Calculations on Zn_Co (6-fold site) in Al5Co2 [P63/mmc, #194] (1 in 8) with HSE06 yield a DOS near EF (about ±0.4 eV) of 0.242 states/eV per atom.

Calculations on SrGa6 [P4/mmm] with HISS yield a DOS near EF (about ±0.4 eV) of 0.240 states/eV per atom.

Calculations on neutral Si_Ge in Ge2IrLaSi [I4mm, #107] (25-atom cell, from the pure elements) with r2SCAN yield a defect formation energy of -0.2 eV.

Calculations on Pb_Al (site 6 of 6) in Al6As2P3Sb [Pm, #6] (1 in 12) with HSE06 (remark: doubtful: a missing or small moment may come from starting with too little spin, or none) yield a calculated largest eigenvalue gap in the neighborhood of the Fermi level of 0.341 eV, a calculated gap between the highest occupied and lowest unoccupied levels of 0.000 eV, a total magnetic moment per cell of 0.000 μB and a largest on-site spin moment of 0.000 μB.

With PBEsol, we obtain for a (100) slab of MoNb6 [C2/m, #12] (10.2 Å film) a DOS near EF (about ±0.2 eV) of 1.226 states/eV per atom.

Calculations on In3N8Sc3Y2 [Cmm2, #35] with r2SCAN yield a length of lattice vector a of 6.648 angstrom, a b-axis lattice constant of 9.241 angstrom and a cell parameter along the c axis of 6.623 angstrom.

With HSE06, we obtain for neutral Al_As (site 4 of 4) in Al7As4GaSb4 [R3m, #160] (48-atom cell) (remark: doubtful: the moment doesn't fit the electron count, so bands are partly filled on this k-mesh) a calculated largest eigenvalue gap in the neighborhood of the Fermi level of 0.520 eV, a calculated gap between the highest occupied and lowest unoccupied levels of 0.000 eV, a total magnetic moment per cell of 1 μB and a largest on-site spin moment of 0.089 μB.

Calculations on a (100) slab of CuGe2LaRh [I-4m2, #119] (8.4 Å film) with N12 (remark: doubtful: it includes the strain energy of another functional's geometry) yield a surface energy of 1.3 J m⁻².

With r2SCAN, we obtain for a (110) slab of AgO8P3 [C2/m, #12] (4.1 Å film) an ionisation energy of 7.1 eV.

With PET-MAD-S 1.6 (machine-learned potential), we obtain for Ge5Pd2SiSr2 [Amm2, #38] a transverse elastic wave velocity in the polycrystal of 2.225 km s⁻¹ and a Debye temperature ΘD from the average sound velocity of 271.8 K.

Calculations on the (11-20) surface of 4H-Ag [P63/mmc] (8.6 Å film) with PBEsol (remark: doubtful) yield a DOS near EF (about ±0.2 eV) of 0.146 states/eV per atom.

Calculations on rock-salt AmAs with PBEsol yield a bulk elastic modulus of 74 GPa.

With SCAN+rVV10, we obtain for a (11-20) slab of ordered Ga0.5Al0.5As [P-3m1, #164] (7.5 Å film) a WF of 5.6 eV.

With HSE06, we obtain for Zn_Ga (site 3 of 4) in As6Ga4In3P [Cm, #8] (1 in 12) (remark: doubtful: it includes the strain energy of another functional's geometry) a ΔE_sub of 0.9 eV.

Calculations on Bi substituting for Ru in RuSn2 [I4/mcm] (1 in 8) with SevenNet-0 (machine-learned potential) yield a ΔE_sub of 2.5 eV.

With OFR2, we obtain for a neutral Cu-on-Sc antisite (next to 2 Cu) in Sc5Cu2 [C2/c] (28-atom cell, Cu-rich) (remark: doubtful: it includes the strain energy of another functional's geometry) a defect formation energy of 0.5 eV.

With MS-PBEl, we obtain for a (10-10) slab of BaCa6 [R-3, #148] (9.5 Å film) a DOS near EF (about ±0.2 eV) of 1.512 states/eV per atom.

With MACE-MPA-0+D3(BJ) (machine-learned potential), we obtain for an atomically thin sheet of BBe2H3O5 [P1, #1] (2 layers) a cleaving energy of 2.3 J m⁻².

With HSE06, we obtain for a (0001) slab of MnNi3 [R-3m, #166] (10.1 Å film) a calculated bandgap of 0.0 eV. In experiments on bulk MnNi3 (ordered fcc, Pm-3m), the band gap is 0 eV (metallic, no gap).

Calculations on Sr3Y2Pt4 [C2/m] with r2SCAN yield a mean interatomic distance between yttrium and its 4 nearest neighbouring atoms of 2.947 angstrom and a mean interatomic distance between strontium and its 4 nearest neighbouring atoms of 3.085 angstrom.

Calculations on a (11-20) slab of Al3CuIr2Ru2 [R-3m, #166] (6.3 Å film) with HSE06 (remark: doubtful: it includes the strain energy of another functional's geometry) yield a surface energy of 2.5 J m⁻².

Calculations on GeSc2Te [P63/mmc, #194] with r2SCAN+rVV10 (remark: doubtful: it includes the strain energy of another functional's geometry) yield an enthalpy of formation of -1.2 eV per atom.

Calculations on Au5Cu6Mn [Immm, #71] with SevenNet-0 (machine-learned potential) yield a shear modulus (VRH average) of 28.38 GPa, a Young's modulus (Voigt–Reuss–Hill average) of 79.34 GPa, a Poisson's ratio (Hill) of 0.398, a polycrystalline longitudinal sound velocity of 3.539 km s⁻¹, a transverse elastic wave velocity in the polycrystal of 1.458 km s⁻¹ and a Debye temperature ΘD from the average sound velocity of 200.4 K.

Calculations on CN4NbTi4 [R3m, #160] with SOGGA11 yield a DOS near EF (about ±0.4 eV) of 0.384 states/eV per atom.